DFT results

r²SCAN+U predicts that Mn<sub>8</sub>O<sub>13</sub>F<sub>3</sub> [P1, #1] has a D(E<sub>F</sub>) of 0.042 per eV per atom.

DFT (r2SCAN) gives YWMnSi2 [I-4m2] a D(E<sub>F</sub>) of 0.55 per eV per atom.

DFT (r2SCAN) predicts that Pt<sub>2</sub>Sr<sub>3</sub> [R-3, #148] has a D(E<sub>F</sub>) of 0.39 per eV per atom.

DFT (r2SCAN) gives Sc5Rh2Pt [I4/mcm] a D(E<sub>F</sub>) of 0.89 per eV per atom.

DFT (r2SCAN) gives Rh2PtGe4 [C2/m] a D(E<sub>F</sub>) of 0.33 per eV per atom.

DFT (r2SCAN) gives Ir<sub>4</sub>BaSi<sub>4</sub> [I4/m, #87] a D(E<sub>F</sub>) of 0.37 per eV per atom.

DFT (r2SCAN) predicts that InHf<sub>4</sub>GeC<sub>2</sub> [P-6m2, #187] has a D(E<sub>F</sub>) of 0.34 per eV per atom.

DFT (r2SCAN) gives Au<sub>2</sub>Pt<sub>4</sub>La<sub>3</sub> [C2/m, #12] a D(E<sub>F</sub>) of 0.44 per eV per atom.

DFT (r2SCAN) gives AlAg<sub>2</sub>Li<sub>2</sub> [C2/m, #12] a D(E<sub>F</sub>) of 0.33 per eV per atom.

DFT (r2SCAN) gives Sn<sub>3</sub>Ba<sub>2</sub> [Cmce, #64] a D(E<sub>F</sub>) of 0.59 per eV per atom.

r²SCAN+rVV10 predicts that PtLa<sub>2</sub>Te [P6<sub>3</sub>/mmc, #194] has a D(E<sub>F</sub>) of 0.33 per eV per atom.

DFT (r2SCAN) predicts that Rh<sub>20</sub>Y<sub>7</sub>B<sub>14</sub> [Fmmm, #69] has a D(E<sub>F</sub>) of 0.35 per eV per atom.

DFT (r2SCAN) predicts that AgZr<sub>2</sub> [P4/nmm, #129] has a D(E<sub>F</sub>) of 1.03 per eV per atom.

DFT (r2SCAN) predicts that Zn<sub>2</sub>AcSr [Fm-3m, #225] has a D(E<sub>F</sub>) of 0.56 per eV per atom.

DFT (r2SCAN) predicts that Cu<sub>3</sub>Pd<sub>3</sub>Hf<sub>2</sub> [R32, #155] has a D(E<sub>F</sub>) of 0.45 per eV per atom.

DFT (r2SCAN) gives Mg<sub>6</sub>LaSr [Amm2, #38] a D(E<sub>F</sub>) of 0.91 per eV per atom.